{"formula": "Bi₃SSb₃Se₂Te₆", "sg": "Cm, No. 8", "xc": "r2SCAN+D4", "remark": "doubtful: it includes the strain energy of another functional's geometry", "BiSbSeTe₂–BiSbSTe₂ mixing energy (R3m endmembers as reference) [meV atom⁻¹]": 2.387}
{"formula": "tungsten diphosphide (WP₂)", "sg": "Cmc2₁, No. 36", "case": "(010) face, slab thickness = 16.8 Å", "xc": "LDA", "WF [eV]": 5.1}
{"formula": "ordered Mg₀.₃Cd₀.₅Zn₀.₂S₀.₆Se₀.₄", "sg": "P1, No. 1", "xc": "HSE06@PBE", "calculated energy gap [eV]": 2.2}
{"formula": "PtTe2", "sg": "P-3m1", "case": "neutral Te vacancy, 27-atom cell, Te-rich", "xc": "PBE", "remark": "doubtful: it includes the strain energy of another functional's geometry", "defect formation enthalpy ΔH_f [eV]": 1.6}
{"formula": "2H-SnS2", "sg": "P-3m1", "case": "sheet, 1 layer", "xc": "PBEsol+D3(BJ)", "harmonic average of the effective mass of holes over crystal directions [m_0]": 0.438}
{"formula": "GeSiSn", "sg": "C2/m, No. 12", "xc": "PET-OMAD-S (machine-learned potential)", "atomic volume [A^3/atom]": 25}
{"formula": "Al₆Co", "sg": "I4/mmm, No. 139", "xc": "PBEsol", "a-axis length [Å]": 2.782, "c-axis lattice parameter [Å]": 26.74, "density ρ [g/cc]": 3.545, "mean nearest-neighbor separation [Å]": 2.640, "min. internuclear distance [Å]": 2.452}
{"formula": "HfO2", "sg": "P42/nmc", "case": "(100) surface, 8.8 Å film", "xc": "r²SCAN", "ionisation energy [eV]": 5.3}
{"formula": "beta-Si3N4", "sg": "P63/m", "case": "Al substituting for Si, 1 in 12", "xc": "r²SCAN", "a-axis length [Å]": 7.642, "c-axis lattice parameter [Å]": 2.917, "average distance from the dopant site to its 4 nearest neighbors [Å]": 1.828, "volume change per atom [%]": 1.643}
{"formula": "C₆PbSi₅", "sg": "P3m1, No. 156", "case": "neutral Pb antisite on the Si site (site 5 of 5), supercell size: 36 atoms, reference: pure elements", "xc": "PET-OMat-S (machine-learned potential)", "defect formation enthalpy ΔH_f [eV]": 3.9}
{"formula": "cadmium metastannate (CdSnO₃)", "sg": "C2/m, No. 12", "case": "(100) face, slab thickness = 17.4 Å", "xc": "r²SCAN", "EA [eV]": 6.0}
{"formula": "NiSePS2", "sg": "C2", "case": "sheet, 1 layer", "xc": "PBE+D3(BJ)", "mean nearest-neighbor separation [Å]": 2.157, "vertical distance between the top and bottom atoms [Å]": 3.294, "a-axis length [Å]": 5.853, "b lattice parameter [Å]": 10.22}
{"formula": "rhombohedral graphite (carbon)", "sg": "R3̄m, No. 166", "case": "atomically thin sheet, 1 monolayer", "xc": "LDA (VWN)", "remark": "doubtful: it includes the strain energy of another functional's geometry", "cleaving energy [J m-2]": 0.2}
{"formula": "ordered Ga₀.₂₅Al₀.₇₅P₀.₅Sb₀.₅", "sg": "R3m, No. 160", "xc": "PET-OMAD-S+D3(BJ) (machine-learned potential)", "compression modulus [GPa]": 66}
{"formula": "ZrHfTi2O8", "sg": "P-1", "xc": "PBE", "atomic volume [A^3/atom]": 12}
{"formula": "ordered Hf₀.₂₅Zr₀.₇₅SiC₂", "sg": "Cm, No. 8", "xc": "PBEsol", "harmonic average of the effective mass of holes over crystal directions [m_0]": 1.810, "HfSiC₂–ZrSiC₂ mixing energy (Cm endmembers as reference) [meV atom⁻¹]": 2.492}